First-principles data

Au2SnSTe2 (space group P3m1, no. 156) was studied in PET-MAD-S 1.6 (machine-learned potential), where its lowest optical phonon frequency at Γ (imaginary shown as negative) equals -101.3 cm-1.
Within HISS, PdPtAgGa (space group I4/mmm, no. 139) (+2% biaxial strain in the (001) plane) is found to have a lowest optical phonon frequency at Γ (imaginary shown as negative) of 79.85 cm-1.
Within PET-OMat-S (machine-learned potential), Pt5AlSi (space group P4/mmm, no. 123) is found to have a lowest optical phonon frequency at Γ (imaginary shown as negative) of 63.77 cm-1.
Nb3Au2 (space group I4/mmm) (+2.4% biaxial strain in the (001) plane, other dimensions held) was studied in HSE, where its lowest optical phonon frequency at Γ (imaginary shown as negative) equals 85.80 cm-1.
Within GGA-PBEsol, Hg3STe2 (space group Imm2) (on the lattice of Cd3STe2) is found to have a lowest optical phonon frequency at Γ (imaginary shown as negative) of 17.95 cm-1.
TiGe2O6 (space group P-31m, no. 162) was studied in r²SCAN, where its lowest optical phonon frequency at Γ (imaginary shown as negative) equals 165.1 cm-1, its average ε∞ equals 5.313, its directionally averaged long-wavelength refractive index equals 2.305 and its birefringence Δn (ne − no) equals 0.083.
NbPt (space group Pmma) (+3.6% shear strain between [010] and [001]) was studied in SG4, where its lowest optical phonon frequency at Γ (imaginary shown as negative) equals 91.57 cm-1.
Within r²SCAN, Zn2GeTe4 (space group I-42m) (-0.75% uniaxial strain along [100]) is found to have a lowest optical phonon frequency at Γ (imaginary shown as negative) of 56.79 cm-1.
VMnGa2 (space group F-43m) (on the lattice of VMnAl2) was studied in MACE-MPA-0 (machine-learned potential), where its lowest optical phonon frequency at Γ (imaginary shown as negative) equals 143.4 cm-1.
BaCuGe3 (space group I4mm, no. 107) was studied in GGA-PBEsol, where its lowest optical phonon frequency at Γ (imaginary shown as negative) equals 100.1 cm-1.
Within GGA-PBEsol, Y2Ag2Se3S (space group Cm) is found to have a lowest optical phonon frequency at Γ (imaginary shown as negative) of 52.94 cm-1, an average ε∞ of 8.385 and a directionally averaged long-wavelength refractive index of 2.896.
Within PET-MAD-S 1.6 (machine-learned potential), Ba2Zn4Bi3P (space group C222) (remark: doubtful: it relaxed to a cell whose proportions differ from the given one's by over 8%) is found to have a lowest optical phonon frequency at Γ (imaginary shown as negative) of 34.65 cm-1.
In5Al2P7 (space group R3m, no. 160) was studied in PET-OMat-S (machine-learned potential), where its lowest optical phonon frequency at Γ (imaginary shown as negative) equals 32.88 cm-1, its directionally averaged lattice thermal conductivity κL at room temperature equals 26.61 W/mK, its phonon thermal conductivity κph in the plane normal to c at room temperature equals 28.98 W/mK, its c-axis κ_lat at room temperature equals 21.88 W/mK and its direction-averaged lattice contribution to the thermal conductivity at room temperature with every element isotopically pure equals 26.70 W/mK.
Within GGA-PBEsol, Hf4ZnP (space group I422, no. 97) is found to have a lowest optical phonon frequency at Γ (imaginary shown as negative) of 63.56 cm-1, a basal-plane ρe-ph at room temperature of 66.78 μΩ·cm, a phonon resistivity ρph parallel to c at room temperature of 38.47 μΩ·cm, an electron-phonon coupling constant λ of 0.546 and a mean free path of electrons at room temperature of 2.892 nm.
Cu2In2S3Te (space group C2, no. 5) (+1.2% shear strain between [100] and [010]) was studied in r²SCAN, where its lowest optical phonon frequency at Γ (imaginary shown as negative) equals 65.21 cm-1.
Al5BN6 (space group P31m) (+2% uniaxial strain along [0001]) was studied in GGA-PBEsol, where its lowest optical phonon frequency at Γ (imaginary shown as negative) equals 247.5 cm-1, its directionally averaged lattice thermal conductivity κL at room temperature equals 113.6 W/mK, its phonon thermal conductivity κph in the plane normal to c at room temperature equals 112.0 W/mK, its c-axis κ_lat at room temperature equals 116.8 W/mK and its direction-averaged lattice contribution to the thermal conductivity at room temperature with every element isotopically pure equals 114.2 W/mK.